With MS2, we obtain for HfSiC2 (P-4m2) (remark: doubtful: it includes the strain energy of another functional's geometry) a ΔE_f of 0.09 eV atom⁻¹.